Calculated properties

| Crystal | Case | Theory | Remark | Highest occupied energy level vs. that of the polar Pca2_1 polymorph, aligned on the anions [eV] | CBO with respect to the polar Pca21 phase, aligned at the anions [eV] |
|---|---|---|---|---|---|
| lutetium and tantalum co-doped ZrO2, monoclinic P21/c polymorph, 12.5% and 12.5% of cation sites respectively | fully relaxed Zr24Lu4Ta4O64 supercell, one special quasi-random structure | HSE06 on r2SCAN+rVV10 geometries | not checked against measurements | -0.01 | -0.24 |
| monoclinic (P21/c) Hf0.5Zr0.5O2 with Al on 12.5% of the cation sites, Ti on 6.25% of the cation sites and compensating vacancies on 3.12% of the O sites | stress-free, one quasi-random Hf13Zr13Al4Ti2O62 cell | HSE06 on r2SCAN+rVV10 geometries | not checked against measurements; a more distorted form of the stress-free polar phase is lower | -0.04 | 0.12 |